monoclinic hafnium(IV) oxide (P21/c), H at an interstitial site adjacent to N at an interstitial site, charge -1, spin 1/2, about C1 symmetry, nucleus: O with 1 N at 2.06 Å, 3 Hf at 2.09 to 2.15 Å and 1 H at 2.26 Å, 2.06 Å from the atom with the most spin by HSE06 (remark: this charge is never the stable one) -> isotropic ¹⁷O hyperfine coupling a -57.9 MHz, axial ¹⁷O hyperfine coupling b (A∥ = a + 2b) -58.2 MHz, quadrupole coupling eQVzz/h of ¹⁷O -3.02 MHz, field-gradient asymmetry η 0.44, net spin on the atom (in its Voronoi cell) 0.335 electrons, net s spin on the atom (in its PAW sphere) 0.009 electrons
alpha-quartz SiO2 (P3221), F on O's site next to interstitial H, charge +1, spin 1/2, about C1 symmetry, nucleus: O with 2 Si at 1.59 to 1.64 Å, 2.34 Å from the atom with the most spin by HSE06 (remark: this charge is never the stable one) -> isotropic ¹⁷O hyperfine coupling a -11.1 MHz, axial ¹⁷O hyperfine coupling b (A∥ = a + 2b) -10.2 MHz, quadrupole coupling eQVzz/h of ¹⁷O -5.23 MHz, field-gradient asymmetry η 0.33, net spin on the atom (in its Voronoi cell) 0.052 electrons, net s spin on the atom (in its PAW sphere) 0.002 electrons